Calculated properties

PET-MAD, by classical dynamics gives Ca2LaNbO6 (space group R3) (element: O, temperature: 1200, vacancies: 0) (remark: an upper limit) a base-10 logarithm of the tracer self-diffusion coefficient of oxygen (or an upper bound on it) in the perfect lattice at 1200 K, from molecular dynamics with a universal machine-learning potential of -7.16 cm²/s and a log₁₀ σ_ion of O (value or upper limit, 1200 K, perfect crystal, uMLIP-MD) of -1.75 S/cm.